Calculated properties

Ge2SSe (P21/m), sheet, 1 layer by rVV10 → mean nearest-neighbour (NN) spacing 2.499 Å, distance between the outermost atomic planes 2.531 Å, lattice constant a 3.881 Å, unit-cell edge length b 4.378 Å
orthorhombic ordered NiGe₀.₅Si₀.₅ (Pmm2, No. 25), (110) facet, film thickness 9.1 Å by DFT (PBE) → mean nearest-neighbour (NN) spacing 2.347 Å, film thickness measured between the outermost atomic centers 7.257 Å, shortest interatomic distance 2.286 Å